When a surface O atom (bonded to Hf, and to Hf of the adsorbate; accepting an H bond from O; level with the adsorbate-free surface's top heavy atom) beside the adsorbed product of the step O-H* + Hf(MeCp)2Me(OMe) → O-Hf(MeCp)Me(OMe)* + MeCpH on hydroxylated monoclinic HfO2(-111), with 2.3 terminal OH and 2.3 bridging OH per nm² (coverage 0.76 per nm²) is calculated with r2SCAN+rVV10 (remark: the product may have lower forms), the d(O–Hf) is 2.01 Å, the O–Hf bond length to the adsorbate is 1.94 Å and the H···A contact length of the accepted hydrogen bond (D = O) is 1.83 Å.